Task: estimate the PBEsol result for InScMo2O8 (P-3m1, No. 164).
Answer: lowest ω_opt(Γ) (< 0 if imaginary) 15.91 cm⁻¹, average high-frequency dielectric constant 3.880 and directionally averaged long-wavelength refractive index 1.970

Q: What does PBEsol give for MgZrRu4 (F-43m, No. 216) (on the lattice of MgZrCo4)?
A: The lowest ω_opt(Γ) (< 0 if imaginary) is 75.57 cm⁻¹.

Task: estimate the SevenNet-0 (machine-learned potential) result for Ba2Pd2SiGe5 (Amm2, No. 38).
Answer: lowest ω_opt(Γ) (< 0 if imaginary) 42.43 cm⁻¹

Task: estimate the LDA result for Ag2CdPbS4 (I-42m, No. 121).
Answer: lowest ω_opt(Γ) (< 0 if imaginary) 36.00 cm⁻¹

Q: What does r2SCAN give for HfZr5In3N3 (Cm, No. 8)?
A: The lowest ω_opt(Γ) (< 0 if imaginary) is 81.89 cm⁻¹.

Q: What does SevenNet-0 (machine-learned potential) give for K4SiGeP4 (I222)?
A: The lowest ω_opt(Γ) (< 0 if imaginary) is 73.73 cm⁻¹.

Task: estimate the PET-OMAD-S (machine-learned potential) result for InGa5P6 (P31m, No. 157).
Answer: lowest ω_opt(Γ) (< 0 if imaginary) 67.42 cm⁻¹, mean κ_lat (T = 300 K) 45.91 W m-1 K-1, lattice thermal conductivity perpendicular to the c axis at 300 K 45.68 W m-1 K-1, lattice thermal conductivity parallel to c (300 K) 46.37 W m-1 K-1 and mean phonon thermal conductivity κph at 300 K, excluding phonon-isotope scattering 47.59 W m-1 K-1

Task: estimate the PBEsol result for B2PAs (P-4m2, No. 115) (+3% shear strain between [100] and [001]).
Answer: lowest ω_opt(Γ) (< 0 if imaginary) 245.1 cm⁻¹, mean κ_lat (T = 300 K) 388.2 W m-1 K-1, lattice thermal conductivity perpendicular to the c axis at 300 K 418.1 W m-1 K-1, lattice thermal conductivity parallel to c (300 K) 328.2 W m-1 K-1 and mean phonon thermal conductivity κph at 300 K, excluding phonon-isotope scattering 416.5 W m-1 K-1

Task: estimate the PBEsol result for C3Si7 (I-4m2).
Answer: lowest ω_opt(Γ) (< 0 if imaginary) -666.2 cm⁻¹

Q: What does PBEsol give for Cd2SnSiAs4 (I-42m) (+3.6% uniaxial strain along [100])?
A: The lowest ω_opt(Γ) (< 0 if imaginary) is 43.83 cm⁻¹.

Q: What does PBEsol give for CdZn3Se2Te2 (Pm, No. 6) (-3.6% biaxial strain in the (010) plane, other dimensions held)?
A: The lowest ω_opt(Γ) (< 0 if imaginary) is 29.31 cm⁻¹.

Q: What does LDA give for LaZnSi (P-6m2, No. 187)?
A: The lowest ω_opt(Γ) (< 0 if imaginary) is 114.0 cm⁻¹.